Simulation summary

Cd3Zn3S4Se2 (100) surface (C2, monoclinic), 12.1 Å thick film by HSE12 → theoretical band gap 3.05 eV
K2TlCl3 (Immm, orthorhombic) by DFT-HSE06 → theoretical band gap 4.91 eV